Calculated properties

compound	case	method	result
Mo4SSeTe6	sheet	DFT (PBE)	near-Fermi-level density of states (DOS, window half-width ≈ 0.2 eV) 0.325 states/eV per atom
face-centered cubic palladium	-	LAK	near-Fermi-level density of states (DOS, window half-width ≈ 0.2 eV) 2.194 states/eV per atom; ⟨v_F⟩ 2.591 10⁵ m/s